Computed values

| formula | space group | method | remark | highest zone-center phonon [cm-1] |
|---|---|---|---|---|
| YGa3 | Pm-3m | DFT-LDA | without LO-TO splitting | 218 |